Calculated properties

* Co diffusion along the Σ13 (510)[001] symmetric tilt grain boundary in fcc Cu: PBEsol (remark: the same calculation in r2SCAN missed its lab check) E_m(Co_Cu–V_Cu) along [001] 0.91 eV, E_m(Co_Cu–V_Cu) along [1-50] 1.45 eV, Co interstitial(cy) migration barrier along [001] 0.31 eV, Co interstitial(cy) migration barrier along [1-50] 1.81 eV